- C (space group Fd3̄m, #227), substitutional Be impurity paired with a substitutional O impurity, charge -1, spin 1/2, about Cs symmetry, nucleus: C with 4 C at 1.48 to 1.55 Å, 1.48 Å from the atom with the most spin, mean of 2 alike: r2SCAN on HSE06 geometries net unpaired spin inside the atomic Voronoi polyhedron -0.008 electrons
- amorphous indium-gallium oxide (2:1 In:Ga), O atom (bonded to 4 In; 3.26 Å from the defect) at interstitial H (charge -1; as H on metal; nearest metals In at 1.8 Å, In at 1.9 Å, In at 2.9 Å, In at 3.0 Å and Ga at 3.7 Å): r2SCAN (remark: not checked against measurements; a learned potential made the glass; usually not the lowest form at this charge; without the cell's charged background, about 0.2 eV higher per unit of positive charge; with the core hole its sign may differ) initial-state ΔBE(O 1s) vs. the O mean in the defect-free film -0.03 eV, initial-state O 1s core-level binding energy shift relative to the same atom in the defect-free structure -0.15 eV
- CH₃CH₂CH₂ on Al-terminated D0₂₃-ZrAl₃(110): rev-vdW-DF2 shortest adsorbate-to-substrate C–Al bond distance 2.02 Å, max. C-C bond length (adsorbate) 1.53 Å
- Ti(CH₃)Cl₃* → Ti(CH₂)Cl₃* + H* on Cl-precovered, Al-terminated Al₃Ti(110) (10.0 Cl/nm²), 1.4 nm² surface supercell: optB88-vdW//rev-vdW-DF2 (remark: the same calculation in rev-vdW-DF2 missed its lab check on clean surfaces' barriers; the layer has a lower arrangement that the search missed; the surface itself rearranges; the layer rearranges into a higher form than its reference, and a lower one may exist; may include a further rebuilding of the surface; a lower path may have been missed) E_TS − E(gas-phase reactant) 1.70 eV